We ran LDA on Ag2AuIn2 [No. 41] and found that its average DOS within approximately ±0.2 eV of the Fermi level is 0.373 states/eV per atom.

We ran PBE on CoMnNi5Pt [No. 47] (-1% (001) biaxial strain) and found that its average DOS within approximately ±0.2 eV of the Fermi level is 1.257 states/eV per atom, its spin polarisation in the vicinity of the Fermi level is -45.69 %, its largest local spin magnetic moment μ_spin is 3.300 μ_B, its energy relative to the unstrained structure is 2.620 meV atom⁻¹ and its mean in-plane stress σ_∥ (positive = tensile) is -3.565 GPa.

When Hf3PtSi4 [No. 6] (constrained to the Ti3PtSi4 lattice) is calculated with PBEsol, the average DOS within approximately ±0.2 eV of the Fermi level is 0.397 states/eV per atom.

We ran PBE on ordered Hf0.25Zr0.75C [No. 123] (+1% (001) biaxial strain) and found that its average DOS within approximately ±0.2 eV of the Fermi level is 0.147 states/eV per atom.